Relaxed structures from a DFT study of the reaction Mg-O + H2 → Mg-H + H-O of one molecule with one Mg-O bond in amorphous MgSiO3

They can include metastable forms, forms that only their symmetry keeps from distorting, and reference structures, such as a clean host or a free molecule. Many lattices were held, and may come from another functional. Learned potentials proposed many of the starting structures, and made any amorphous part.

A cell of the film with the gas or its products, at a minimum along the reaction's path (2 H, 22 Mg, 66 O and 22 Si atoms), relaxed in r2SCAN+rVV10:
112
Lattice="10.9945 -0.0301 -0.0708 -0.03 10.5955 -0.1813 -0.0711 -0.1812 11.2351" pbc="T T T"
O 2.611 8.365 -0.008
Mg 2.454 1.591 0.227
O 4.214 3.54 0.201
Si 1.074 4.563 0.208
O 3.93 0.159 0.288
Si 9.404 3.475 0.486
Mg 4.264 5.62 0.458
Mg 6.83 1.357 0.555
O 6.18 5.779 0.605
O 8.322 4.646 0.659
Si 3.335 9.479 0.921
O 10.837 4.021 1.088
O 8.307 7.304 1.117
O 10.374 9.554 1.052
O 8.95 2.047 1.227
O 2.075 5.461 1.214
Si 7.583 5.953 1.437
O 6.865 10.298 1.395
Si 4.366 3.157 1.79
O 4.57 8.767 1.792
Mg 8.561 9.002 1.922
O 3.018 2.277 2.081
O 5.76 2.384 2.116
O 2.322 10.044 2.062
O 4.302 4.626 2.43
Si 5.876 9.603 2.439
Mg 0.457 10.268 2.613
Si 9.449 1.579 2.813
Si 1.813 5.97 2.767
O 0.568 7.018 2.754
O 0.069 1.627 2.901
H 3.518 7.664 2.864
O 7.497 5.533 3.042
Mg 3.459 0.728 3.215
O 9 0.083 3.268
O 3.107 6.936 3.402
O 6.803 8.708 3.375
Mg 5.792 4.777 3.559
O 5.275 0.149 3.661
O 8.602 2.631 3.678
Mg 1.31 2.875 3.724
Mg 6.763 1.658 3.778
O 1.683 4.783 3.797
O 9.179 7.882 3.794
Si 10.749 7.581 3.988
O 0.393 9.171 4.293
Mg 7.285 7.094 4.381
O 2.448 1.538 4.598
O 5.42 6.34 4.596
O 6.291 3.321 4.838
Mg 8.435 9.61 4.817
Mg 8.377 4.011 4.983
Si 4.011 6.935 5.033
O 0.055 6.624 5.3
O 4.084 8.489 5.35
Mg 5.53 9.902 5.372
O 7.373 0.649 5.59
O 0.454 3.348 5.608
Mg 1.365 5.163 5.787
O 10.803 0.722 5.929
O 7.031 8.538 5.92
Si 0.174 9.733 5.91
Si 3.171 1.624 6.022
O 3.953 3.065 6.135
O 8.077 5.844 6.09
O 3.157 6.083 6.094
O 9.789 8.967 6.248
O 4.124 0.418 6.316
Si 5.538 3.287 6.288
Si 0.41 2.121 6.642
O 8.627 2.922 6.637
Mg 9.777 7.016 6.668
O 1.453 9.431 6.729
O 5.72 4.779 6.846
Si 7.693 1.612 6.879
Mg 3.321 9.363 6.997
O 1.982 1.771 7.133
O 6.208 2.201 7.282
Si 7.029 5.601 7.354
Si 6.576 8.454 7.473
O 5.344 9.436 7.721
O 10.614 5.621 7.802
O 6.179 6.914 7.831
O 10.933 2.484 8.079
O 2.04 4.638 8.135
Mg 3.894 5.565 8.123
O 8.313 0.803 8.163
Mg 9.465 3.924 8.279
O 7.854 8.794 8.438
O 7.809 4.968 8.6
O 1.832 7.078 8.727
Mg 2.166 2.802 8.817
Si 0.97 5.699 8.766
O 2.986 9.403 8.966
Si 7.913 10.258 9.129
O 4.946 4.264 9.191
O 3.858 1.765 9.431
Mg 4.673 -0.167 9.594
Mg 10.324 1.443 9.578
Si 1.97 8.403 9.677
O 0.387 8.758 9.905
Si 4.876 2.898 10.006
O 9.31 10.356 9.998
O 6.634 0.001 10.138
O 9.421 3.031 10.143
H 3.793 6.243 10.071
Mg 6.865 4.55 10.27
O 0.507 5.406 10.299
O 6.383 2.602 10.487
O 1.654 3.118 10.704
Si 10.681 9.817 10.807
O 0.623 0.608 10.926

A cell of the film after the reaction (2 H, 22 Mg, 66 O and 22 Si atoms), relaxed in r2SCAN+rVV10:
112
Lattice="10.9945 -0.0301 -0.0708 -0.03 10.5955 -0.1813 -0.0711 -0.1812 11.2351" pbc="T T T"
O 2.718 8.178 0.049
Mg 2.601 1.51 0.065
O 4.253 3.751 0.125
Si 1.128 4.506 0.183
O 3.936 0.013 0.419
Mg 6.874 1.461 0.529
Mg 4.342 5.789 0.543
Si 9.471 3.439 0.552
O 6.278 5.753 0.728
O 8.424 4.629 0.816
Si 3.409 9.299 1.017
O 10.355 9.571 1.026
O 10.935 3.923 1.102
O 8.979 2.007 1.237
O 2.067 5.446 1.211
O 8.381 7.288 1.238
O 6.93 10.406 1.443
Si 7.668 5.941 1.579
Si 4.373 3.241 1.697
O 4.749 8.678 1.756
O 3.084 2.266 1.917
O 5.792 2.498 2.017
Mg 8.585 9.034 1.953
O 2.386 9.763 2.216
O 4.263 4.676 2.419
Si 5.925 9.641 2.433
Mg 0.456 10.213 2.635
Si 9.465 1.534 2.84
Si 1.761 5.932 2.77
O 0.478 6.937 2.777
O 0.085 1.597 2.891
Mg 3.435 0.73 3.09
O 7.546 5.507 3.176
H 2.752 7.982 3.241
O 9.111 0.026 3.32
O 6.861 8.795 3.416
O 2.944 7.031 3.451
O 5.24 0.186 3.603
Mg 5.748 4.838 3.551
Mg 6.698 1.723 3.735
O 8.583 2.596 3.663
Mg 1.238 2.862 3.764
O 1.698 4.741 3.797
O 9.163 7.848 3.898
Si 10.728 7.526 4.049
O 0.429 9.095 4.328
Mg 7.257 7.149 4.449
O 2.437 1.503 4.522
O 5.37 6.417 4.541
O 6.25 3.402 4.82
Mg 8.298 4.069 4.902
Mg 8.437 9.646 4.85
Si 3.971 7.007 5.015
Mg 5.523 9.957 5.339
O 0.044 6.571 5.363
O 4.058 8.552 5.366
O 7.308 0.699 5.523
O 0.417 3.326 5.585
Mg 1.386 5.119 5.807
O 10.855 0.702 5.9
Si 0.205 9.715 5.937
Si 3.149 1.641 5.952
O 3.901 3.106 5.974
O 7.021 8.601 5.956
O 8.016 5.874 6.126
O 3.148 6.127 6.078
O 4.118 0.465 6.319
Si 5.465 3.357 6.265
O 9.803 8.985 6.278
Si 0.392 2.118 6.644
O 8.535 2.982 6.576
Mg 9.698 7.042 6.67
Si 7.614 1.664 6.819
O 1.478 9.433 6.779
O 5.643 4.835 6.888
O 1.992 1.83 7.112
Mg 3.352 9.429 7.062
O 6.127 2.247 7.23
Si 6.978 5.629 7.39
Si 6.595 8.516 7.519
O 5.358 9.486 7.79
O 1.778 4.689 7.916
O 6.21 6.976 7.872
O 10.825 2.469 8.036
Mg 3.722 5.599 8.021
O 10.396 5.743 7.952
O 8.226 0.833 8.071
Mg 9.367 3.889 8.245
O 7.882 8.855 8.477
O 7.698 4.928 8.64
Mg 2.402 2.975 8.706
O 4.209 3.84 8.78
Si 0.832 5.718 8.755
O 1.882 6.983 8.806
O 3.048 9.31 9.048
Si 7.994 10.351 9.104
Mg 4.723 10.318 9.555
O 3.861 1.547 9.719
Mg 10.623 1.611 9.729
Si 2.034 8.312 9.755
Si 4.763 2.888 9.939
H 4.163 6.148 9.962
O 0.463 8.701 9.986
O 9.484 -0.137 10.07
O 6.747 0.085 10.183
O 9.407 3.053 10.194
O 6.32 2.761 10.323
O 0.513 5.357 10.309
Mg 7.081 4.555 10.44
O 1.641 3.067 10.588
Si 10.725 9.82 10.793
O 0.743 0.554 11.005

A cell of the film after the gas was taken out (22 Mg, 66 O and 22 Si atoms), relaxed in r2SCAN+rVV10:
110
Lattice="10.9945 -0.0301 -0.0708 -0.03 10.5955 -0.1813 -0.0711 -0.1812 11.2351" pbc="T T T"
O 2.81 8.212 -0.045
O 3.89 0.103 0.239
Mg 2.414 1.511 0.251
Si 1.051 4.553 0.291
O 4.151 3.725 0.406
Mg 6.775 1.423 0.533
Si 9.337 3.508 0.531
O 8.206 4.649 0.71
O 6.049 5.822 0.856
Si 3.401 9.405 0.917
O 10.752 4.091 1.125
O 10.356 9.513 1.068
O 8.253 7.282 1.194
O 8.928 2.063 1.259
O 2.049 5.449 1.303
Mg 4.165 5.703 1.273
O 6.905 10.363 1.412
Si 7.533 5.944 1.573
O 4.69 8.788 1.717
Si 4.358 3.053 1.902
Mg 8.546 9.006 1.952
O 2.323 9.937 2.024
O 3.058 2.101 2.077
O 5.809 2.358 2.111
Si 5.902 9.64 2.428
Mg 0.464 10.191 2.612
Si 9.447 1.561 2.828
O 4.241 4.389 2.785
O 0.488 7.043 2.805
O 0.071 1.565 2.894
Si 1.733 5.989 2.865
O 7.514 5.492 3.167
O 8.975 0.08 3.297
Mg 3.389 0.601 3.296
O 3.08 6.782 3.345
O 6.808 8.755 3.404
O 5.259 0.152 3.67
O 8.641 2.624 3.724
Mg 5.816 4.718 3.731
Mg 6.797 1.614 3.79
Mg 1.206 2.84 3.802
O 1.433 4.738 3.791
O 9.118 7.883 3.85
Si 10.683 7.584 4.043
O 0.331 9.178 4.348
Mg 7.22 7.114 4.425
O 2.438 1.576 4.639
O 5.382 6.35 4.607
Si 3.886 6.911 4.844
Mg 8.39 9.599 4.836
O 6.306 3.229 4.923
Mg 8.437 3.99 5.05
O 3.975 8.449 5.309
Mg 5.447 9.826 5.337
O -0.025 6.628 5.36
O 7.398 0.64 5.633
O 0.354 3.325 5.674
Mg 1.261 5.149 5.762
O 6.966 8.527 5.944
O 10.751 0.71 6.003
O 3.086 6.013 5.965
Si 0.112 9.719 5.969
Si 3.13 1.615 6.08
O 8.044 5.812 6.181
O 4.069 0.384 6.325
O 3.955 3.035 6.283
O 9.72 8.965 6.304
Si 5.561 3.179 6.364
Si 0.351 2.107 6.718
O 8.606 2.92 6.73
Mg 9.715 7.026 6.736
O 1.382 9.386 6.792
Si 7.715 1.572 6.935
O 5.707 4.682 6.935
Mg 3.265 9.295 6.985
O 1.932 1.758 7.179
O 6.214 2.11 7.374
Si 6.983 5.586 7.428
Si 6.492 8.433 7.489
Mg 3.821 5.28 7.692
O 5.273 9.422 7.742
O 6.095 6.89 7.835
O 10.584 5.682 7.903
O 1.951 4.572 8.083
O 8.368 0.762 8.21
O 10.9 2.475 8.165
Mg 9.409 3.954 8.379
O 7.764 8.756 8.473
O 7.727 4.992 8.716
Si 0.984 5.68 8.798
O 1.997 6.97 8.816
Mg 2.001 2.77 8.902
O 2.951 9.415 8.963
Si 7.886 10.218 9.156
O 4.652 4.524 9.356
Mg 4.624 -0.083 9.577
Mg 10.208 1.402 9.621
O 3.737 1.907 9.566
Si 2.04 8.349 9.708
O 0.457 8.651 10.004
O 9.29 10.237 10.016
O 6.615 0.074 10.123
Si 4.677 3.113 10.147
O 9.356 3.03 10.194
O 0.558 5.383 10.337
Mg 6.714 4.684 10.394
O 6.209 2.748 10.499
O 1.597 3.079 10.819
Si 10.681 9.746 10.818
O 0.579 0.558 10.9
